Computed values

Crystal	System	Theory	Remark	Initial-state E$_B$(defective) − E$_B$(pristine) for As 3d, averaged over 2 atoms 3.2 Å from the defect center [eV]	Initial-state E$_B$(defective) − E$_B$(pristine) for As 3d, averaged over 2 atoms 3.5 Å from the defect center [eV]	Initial-state E$_B$(defective) − E$_B$(pristine) for As 3d, averaged over 3 atoms 4.4 Å from the defect center [eV]
GaAs	O$_{As}$–O$_{As}$ complex, in the q = +2 charge state	r2SCAN	such values missed their lab check; one k-point can split like atoms by about 0.3 eV	0.33	0.51	0.38